bare Mo(110), C atom (in C2H5; bonded to 3 H and C, and to Mo of the surface) of reacted AlEt3 (split into C4H10Al (on Mo) and C2H5 (on Mo)), coverage 0.89 per nm² | RPBE ΔSCF on r2SCAN+rVV10 geometries (remark: not checked against measurements; other products may be lower) | core-level C 1s binding-energy shift (relative to C bonded to 3 H and C in gaseous AlEt3, after adding the adsorbate-free surface's work function) -0.60 eV
H$_3$O⁺-assisted cleavage of the Si–N bond by HF in water for the Si(CH$_3$)(OH)$_2$-NHSiH$_3$ cluster model of SiCN, associative mechanism, 3 additional explicit waters, preformed etchant complex at 1 mol/L | ωB97M-V/C-PCM//B3LYP-D4 (remark: this method missed its lab check; ωB97M-V's Si-N barriers are far below those from measured etch rates) | free energy of activation ΔG$_{act}$ (25 °C, max. rise from reactants or any prior minimum) 15.7 kJ/mol | per-bond log10 TST rate (rate in s⁻¹) for 1 M preassociated etchant at T = 25 °C 10.0
reaction Al(acac)I2* → Al(acac)I* + I* on Al-terminated θ-CuAl2(001), acac: acetylacetonate | harmonic transition-state theory on RPBE//rev-vdW-DF2 (remark: the surface itself rearranges) | base-10 logarithm of the per-site reverse rate constant in s⁻¹ at 300 °C and unit coverages 9.8
the reaction CCO* → C2* + O* on Pt(111) | harmonic transition-state theory on rev-vdW-DF2 (remark: this method missed its lab check on barriers) | decadic logarithm of the forward rate coefficient in s⁻¹ at 200 °C -27.8 | decadic logarithm of the forward rate coefficient in s⁻¹ at 300 °C -20.8 | decadic logarithm of the forward rate coefficient in s⁻¹ at 400 °C -15.9 | base-10 logarithm of the per-site reverse rate constant in s⁻¹ at 300 °C and unit coverages 0.0